α-cristobalite SiO2(101) with 4.9 single silanols per nm², band of the symmetric C-H stretch of CH3 bonded to C (one mode per cell) at the reacting site after the step O-H* + Hf(MeCp)2Me(OMe) → O-Hf(MeCp)Me(OMe)* + MeCpH, 1.6 nm² cell by r2SCAN+rVV10 (remark: such values missed their lab check in r2SCAN+rVV10; the product may have lower forms) -> harmonic frequency 3015 cm⁻¹, anharmonic vibrational frequency in the Morse approximation 2885 cm⁻¹, harmonic wavenumber with deuterium substituted for hydrogen 2168 cm⁻¹